Computed values

* amorphous phase of In-Ga-Zn-O with 5:1:3 cation stoichiometry, In atom (neighbours O at 2.05, 2.08, 2.11, 2.17 and 2.26 Å; nearest metal Zn at 3.23 Å; 4.68 Å from the defect) at an O vacancy (charge +1; the missing O was bonded to 1 In, 1 Ga and 1 Zn; nearest metals Ga at 1.6 Å, Zn at 1.7 Å, In at 2.3 Å, Zn at 3.4 Å and In at 3.5 Å): LAK on r²SCAN geometries (remark: a learned potential made the glass; it may ionize in a larger cell; this form is never the stable one in HSE06) local s spin magnetization inside the PAW sphere 0.003 electrons, spin-up minus spin-down p occupancy of the atom's PAW sphere 0.004 electrons, on-site d spin population (PAW sphere) 0.001 electrons
* a-InGaZnO4 at a low density of 5.53 g/cm³, In atom (neighbours O at 2.06, 2.07, 2.13, 2.20 and 2.40 Å; nearest metal Ga at 3.14 Å; 5.38 Å from the defect) at an O vacancy holding one H (charge 0; as H on metal; the missing O was bonded to 1 In, 1 Ga and 2 Zn; nearest metals Ga at 1.9 Å, Zn at 2.0 Å, In at 2.2 Å, Zn at 2.7 Å and Ga at 3.5 Å): HSE06 on r²SCAN geometries (remark: a learned potential made the glass; it may ionize in a larger cell; this form is never the stable one in HSE06) local s spin magnetization inside the PAW sphere 0.006 electrons, spin-up minus spin-down p occupancy of the atom's PAW sphere 0.002 electrons, on-site d spin population (PAW sphere) 0.000 electrons